Simulation summary

VLi3Te4 [P-43m, #215]; PBEsol+DMFT; largest lasting moment of a d shell in the paramagnet: 0.000 μB; largest instantaneous moment of a d shell: 1.780 μB
TaBiSr2O6 [C2/m, #12]; SCAN; hole mass (harmonic mean over directions): 0.473 m_e
Co7W [Fm-3m, #225]; GGA-PBEsol; density of states within about 0.2 eV of the Fermi level: 1.059 states/eV per atom; spin polarisation near the Fermi level: -47.18 %; shear modulus (Hill average): 117.7 GPa; Young's modulus (Hill average): 306.3 GPa; elastic constant C11: 335.9 GPa; elastic constant C12: 216.2 GPa
Mg2PbHg9S6Te6 [Cm]; B3LYP; calculated band gap: 0.43 eV
AgCuBa4Si6 [Fmm2, #42]; r²SCAN; formation energy: -0.50 eV/atom
Zn3Hg3Se4Te2 [Cm, #8], -1.6% biaxial strain in the (100) plane; r²SCAN; energy relative to the unstrained cell: 3.240 meV/atom; mean in-plane stress, positive in tension: -1.136 GPa
FeSc4 [I4/m, #87]; r²SCAN; density: 3.723 g/cm³; mean distance to the nearest neighbour: 2.684 Å; lattice constant a: 8.114 Å; lattice constant c: 3.194 Å; mean distance from the Fe site to its 8 nearest neighbours: 2.684 Å
4Hb-tantalum disulfide [P63/mmc, #194], +3% uniaxial strain along [1-100]; r2SCAN+rVV10; density of states within about 0.4 eV of the Fermi level: 0.517 states/eV per atom
CuLaGe [P-6m2, #187], +1.5% biaxial strain in the (0001) plane; PBEsol+SOC; lowest optical phonon at the zone centre (negative if imaginary): 99.30 cm⁻¹
Fe3VTa2 [R-3m, #166]; SevenNet-0 (machine-learned potential) (remark: without LO-TO splitting); highest zone-center phonon frequency: 222 cm-1
Pt3Mn3Fe [P1, #1]; r²SCAN (remark: doubtful: it includes the strain energy of another functional's geometry); formation energy: -0.30 eV/atom
Zn5Fe [Cmmm, #65]; GGA-PBEsol; net magnetic moment: 0.31 μB/atom
Zn6La2SiGe [Amm2, #38]; HSE; formation energy: -0.52 eV/atom
PdMnP [P4/nmm, #129]; GGA-PBEsol; density of states within about 0.2 eV of the Fermi level: 0.716 states/eV per atom; spin polarisation near the Fermi level: -59.11 %; largest spin moment on one atom: 2.274 μB; magnetocrystalline anisotropy (positive for an easy axis): -0.097 meV/atom; magnetocrystalline anisotropy per volume (positive for an easy axis): -1.171 MJ/m³; orbital moment of the most magnetic element: 0.008 μB
Zn6Pd2Pt [C2/m, #12]; GGA-PBEsol; mean distance from the Zn site to its 12 nearest neighbours: 2.701 Å
FeTiGe [P63/mmc, #194]; GGA-PBEsol; density of states within about 0.2 eV of the Fermi level: 0.879 states/eV per atom
Nb2PdTe6 [C2/m, #12], -3% uniaxial strain along [010]; r2SCAN+rVV10; volume: 26.8 Å³/atom
PtSSe [P3m1], -3% biaxial strain in the (0001) plane; vdW-DF; calculated smallest direct gap: 0.916 eV
YHCl2 [P63/mmc, #194]; rMGGAC; hole mass (harmonic mean over directions): 1.914 m_e
Mg6Ir2Ag [P-3m1]; MS2; density of states within about 0.2 eV of the Fermi level: 0.423 states/eV per atom
SiGeC2 [P3m1, #156]; r2SCAN0; calculated smallest direct gap: 5.302 eV
CdAl4Sb4S [R3m]; HSE; volume: 28.6 Å³/atom
AgH2OCl [Pmma, #51], +2% biaxial strain in the (001) plane; MGGAC; median energy of the optical transitions: 9.792 eV
cyclododecasulfur (sulfur); HSE06+D3(BJ); calculated smallest direct gap: 3.402 eV